Calculated properties

With r2SCAN+rVV10, we obtain for recoil-free γ-ray resonance absorption by gold-197 in Ir₃AuBi₈ (R-3) a quadrupole splitting ΔE_Q of Au of 1.62 mm/s, a V_zz at the Au nucleus of 15.2 ×10²¹ V/m² and an electric field gradient asymmetry η at the gold nucleus of 0.00.
Calculations on recoil-free γ-ray resonance absorption by iridium-193 in PtIrTe₆ (R-3) with r2SCAN+rVV10 yield a quadrupole splitting ΔE_Q of Ir of -0.52 mm/s, a V_zz at the Ir nucleus of -3.40 ×10²¹ V/m² and an electric field gradient asymmetry η at the iridium nucleus of 0.00.